DFT results

amorphous InGaZnO4 (cooled at 270 K/ps), O atom (neighbours Ga at 1.87 Å (which has 4 O), Ga at 1.94 Å (5 O), Zn at 1.99 Å (6 O), Ga at 2.17 Å (4 O); 2.43 Å from the defect) at interstitial H (charge -1; as H on metal; nearest metals Ga at 1.6 Å, Ga at 2.2 Å, In at 2.2 Å, Ga at 2.8 Å and Zn at 3.0 Å); r2SCAN (remark: such values missed their lab check; a learned potential made the glass; usually not the lowest form at this charge); quadrupole coupling C_Q of ¹⁷O -3.22 MHz; field-gradient asymmetry η 0.82